Simulation summary

## CF7NO (No. 1)
the Bethe-Salpeter equation for an X-ray absorption spectrum (on r2SCAN's bands) results
σ_abs at the first N K-edge XAS peak (BSE): 17.56 Mb